HSE06 gives Cu1 Mg4 Ni1 in P4/mcc, tetragonal an average DOS within approximately ±0.4 eV of the Fermi level of 0.308 states/eV per atom. SevenNet-0 (machine-learned potential) gives Ca3 Ga1 In2 Zn9 in Fmm2, orthorhombic an atomic volume of 21 Å³ per atom. HSE06 gives Al8 La1 Sc3 in Cm, monoclinic an average DOS within approximately ±0.4 eV of the Fermi level of 0.446 states/eV per atom. PBEsol predicts that Ca1 Ge1 Sr1 in P-62m, hexagonal has a Hill shear modulus of 24.93 GPa, a Young's modulus E in the Hill approximation of 60.64 GPa, a single-crystal elastic constant C11 of 64.24 GPa, a single-crystal elastic constant C12 of 22.85 GPa, a single-crystal elastic constant C13 of 19.53 GPa and a single-crystal elastic constant C33 of 68.10 GPa.